gallium nitride (GaN), lithium-for-gallium substitution neighboring a fluorine-for-nitrogen substitution, charge +1, spin 1/2, about Cs symmetry, nucleus: Li with 3 N at 1.92 to 2.37 Å and 1 F at 2.07 Å, part of the defect, 2.37 Å from the atom with the most spin; HSE; ⁷Li isotropic hyperfine coupling constant -6.76 MHz; ⁷Li dipolar hyperfine coupling T (A∥ = a_iso + 2T) 2.84 MHz; ⁷Li quadrupolar coupling constant C_Q 0.41 MHz; EFG asymmetry parameter η 0.46; atomic spin population (Voronoi partitioning) 0.026 electrons; s-orbital spin population in the atom's PAW sphere -0.001 electrons